A Mn_{Co} center (site 5 of 7) in trigonal CuNi2Co7 in P3m1 (14.3% Mn) was studied in HSE06 (remark: doubtful: the cell isn't fully relaxed), where its D(E) averaged from about 0.4 eV below to about 0.4 eV above EF equals 0.395 states/eV per atom, its near-EF spin polarization equals -42.15 %, its total magnetic moment per cell equals 17.12 μ_B and its maximum site-projected spin moment equals 3.839 μ_B.
Within PBEsol, W2Co3 in Fdd2 is found to have a D(E) averaged from about 0.4 eV below to about 0.4 eV above EF of 0.908 states/eV per atom.
An Ir_{Hf} center in CdI2-type HfTe2 (1 in 9) was studied in rVV10, where its D(E) averaged from about 0.4 eV below to about 0.4 eV above EF equals 0.277 states/eV per atom.
A neutral Pt vacancy (site 1 of 4) in Pt9ZnIn2 in P4/mmm (24-atom cell) was studied in HSE06, where its D(E) averaged from about 0.4 eV below to about 0.4 eV above EF equals 0.615 states/eV per atom.
A v_{Hf}^{×} center in cubic AlPtFeHf in F-43m (32-atom cell) was studied in r²SCAN+rVV10, where its D(E) averaged from about 0.4 eV below to about 0.4 eV above EF equals 0.495 states/eV per atom, its near-EF spin polarization equals -2.69 %, its total magnetic moment per cell equals 13 μ_B and its maximum site-projected spin moment equals 2.599 μ_B.
A v_{Te}^{×} center (site 1 of 2) in tetragonal Sc4SbTe3 in I4/mmm (32-atom cell) was studied in HSE06, where its D(E) averaged from about 0.4 eV below to about 0.4 eV above EF equals 0.518 states/eV per atom.
Within HSE06, tetragonal ZnCuLa4 in P4/mmm is found to have a D(E) averaged from about 0.4 eV below to about 0.4 eV above EF of 0.903 states/eV per atom.
Within PBEsol, a neutral C vacancy in Si3C in P-3m1 (32-atom cell) is found to have a D(E) averaged from about 0.4 eV below to about 0.4 eV above EF of 0.194 states/eV per atom.
Mn substituting for Cr in A15 Cr3Rh in Pm-3n (1 in 24) was studied in PBEsol (remark: doubtful), where its D(E) averaged from about 0.4 eV below to about 0.4 eV above EF equals 1.366 states/eV per atom, its near-EF spin polarization equals -1.69 %, its total magnetic moment per cell equals 0.609 μ_B and its maximum site-projected spin moment equals 1.787 μ_B.
Within BEEF-vdW, a neutral O interstitial in Y2ZrN3 in I4/mmm (30-atom cell) is found to have a D(E) averaged from about 0.4 eV below to about 0.4 eV above EF of 0.142 states/eV per atom.
B2 RuV was studied in HISS, where its D(E) averaged from about 0.4 eV below to about 0.4 eV above EF equals 1.048 states/eV per atom.
A v_{Ru}^{×} center in cubic NiRuY2 in Fm-3m (32-atom cell) was studied in HSE06, where its D(E) averaged from about 0.4 eV below to about 0.4 eV above EF equals 0.470 states/eV per atom.
Within r2SCAN, a N_{C} center (next to 3 Si and 1 Ti) in trigonal Ti2NbSi2C5 in P3m1 (1 in 15) is found to have a D(E) averaged from about 0.4 eV below to about 0.4 eV above EF of 0.335 states/eV per atom.
Within PBEsol, triclinic Zn2Cu5CdAu8 in P-1 (middle pair) is found to have a D(E) averaged from about 0.4 eV below to about 0.4 eV above EF of 0.305 states/eV per atom.
Within HSE06, hexagonal Sn3Zr5 in P6_3/mcm is found to have a D(E) averaged from about 0.4 eV below to about 0.4 eV above EF of 0.447 states/eV per atom.
Within r²SCAN+rVV10, an In_{Zn} center in rhombohedral Zn2SbNi3O8 in R-3m (1 in 4) (remark: not the ground state) is found to have a D(E) averaged from about 0.4 eV below to about 0.4 eV above EF of 0.185 states/eV per atom, a near-EF spin polarization of 77.12 %, a total magnetic moment per cell of 11 μ_B and a maximum site-projected spin moment of 1.571 μ_B.